crystal	system	method	remark	energy of the final state relative to the neutral site alone and H2 in the gas [eV]
regular Hf–O bond near the a-HfO2/a-SiO2 interface (model 2)	0.9 Å into the amorphous HfO2 from interface 1, total charge 0, reaction: among the atoms of Hf-O + H2, a step that breaks Hf-O and H-H and forms Hf-O, Hf-H, Hf-O and O-H	r2SCAN+rVV10	one path at one site in one model; may include a change elsewhere in the stack; the end differs between HSE06 and r2SCAN; not checked against measurements	1.58